K2Ba5Sb4 in P-42m by r²SCAN -> net magnetization 0.00 μ_B/atom
Cu₇Al₇Cr₆Se₂₀ in No. 5 by r2SCAN+rVV10 -> net magnetization 0.60 μ_B/atom
W2C in Pnma by r²SCAN -> net magnetization 0.00 μ_B/atom
PdS6Br2 in P-1 by rev-vdW-DF2 -> net magnetization 0.00 μ_B/atom
Li2SnS3 in C2/m by HSEsol -> net magnetization 0.00 μ_B/atom
KTcO(PO₄) in No. 15 by r²SCAN -> net magnetization 0.38 μ_B/atom
Mn₂GeO₆ in No. 65 by r2SCAN+U -> net magnetization 0.00 μ_B/atom
LuAc₂ScO₆ in No. 12 by HSE -> net magnetization 0.00 μ_B/atom
Li₃Sc₃Nb₂C₄ in No. 164 by GGA-PBEsol -> net magnetization 0.00 μ_B/atom
Li₂AuF₅ in No. 130 by r²SCAN -> net magnetization 0.00 μ_B/atom
Fe₄NiPd₂Au in No. 123 by r²SCAN -> net magnetization 1.72 μ_B/atom
Cu3O2(ClO4)2 in R-3m by r2SCAN+rVV10 (remark: the magnetic order is undecided) -> net magnetization 0.20 μ_B/atom
CrVO4-type vanadium(III) phosphate in No. 63 by r2SCAN+U -> net magnetization 0.00 μ_B/atom
Li₂Mn₂Hg₁₃O₃ in No. 10 by r²SCAN -> net magnetization 0.00 μ_B/atom
ScPt₂Ga in No. 194 by r²SCAN -> net magnetization 0.00 μ_B/atom
Sc₂CO in No. 166 by r²SCAN -> net magnetization 0.00 μ_B/atom